Simulation summary

Compound, Space group, Case, Method, Result
tetragonal ordered CdTe0.5Se0.5, No. 115, -, bond-order (force field), "G_VRH 18.78 GPa; Young's modulus (Voigt–Reuss–Hill average) 49.27 GPa; mixing enthalpy with respect to F-43m CdTe and F-43m CdSe 8.488 meV per atom; VRH Poisson's ratio 0.312; longitudinal sound speed in the polycrystalline material 3.426 km/s; speed of sound (shear waves, polycrystal) 1.792 km/s"
orthorhombic CoFe(0 1 0) surface, No. 65, 16.2 Å film, PBE, mean nearest-neighbour (NN) spacing 2.440 Å; distance between the top and bottom atomic planes of the slab 14.31 Å; shortest interatomic distance 2.387 Å